{"compound": "tetragonal CHN", "space_group": "I4mm", "system": "at a pressure of 1 GPa", "method": "r²SCAN+D3(BJ)", "remark": "doubtful", "hole mass (harmonic mean over directions) [m_e]": 2.389}
{"compound": "Cd₂Cu₂Ba₂S₅", "space_group": "C2/m", "method": "PBEsol+D3(BJ)", "hole mass (harmonic mean over directions) [m_e]": 0.666}
{"compound": "C12H32N2S9", "space_group": "C2", "method": "r²SCAN+D3(BJ)", "remark": "doubtful", "hole mass (harmonic mean over directions) [m_e]": 8.500}
{"compound": "C₅H₁₁NO₂", "space_group": "P2₁/c", "system": "at a pressure of 2 GPa", "method": "rVV10", "remark": "doubtful", "hole mass (harmonic mean over directions) [m_e]": 3.523}
{"compound": "Hf₇Zn₂O₁₆", "space_group": "R-3", "method": "DFT-PBEsol", "hole mass (harmonic mean over directions) [m_e]": 4.608}
{"compound": "MgHg₃CdSe₅", "space_group": "Imm2", "method": "DFT-r2SCAN", "remark": "doubtful: the gap is so narrow that the bands may be inverted", "hole mass (harmonic mean over directions) [m_e]": 0.103}
{"compound": "Nb2Re2S7Te", "space_group": "Pm", "method": "r²SCAN+rVV10", "hole mass (harmonic mean over directions) [m_e]": 1.173}
{"compound": "SnFeLaPbO₆", "space_group": "Pc", "method": "r²SCAN+rVV10", "remark": "not the ground state; doubtful", "hole mass (harmonic mean over directions) [m_e]": 1.430}